Calculated properties

| Formula | Symmetry | Theory | Remark | ΔH_mix relative to Ga8P3As4Sb (Pm) and Al8P3As4Sb (Pm) [meV atom⁻¹] |
|---|---|---|---|---|
| Al4Ga4P3As4Sb | Pm | LAK | doubtful: it includes the strain energy of another functional's geometry | 2.130 |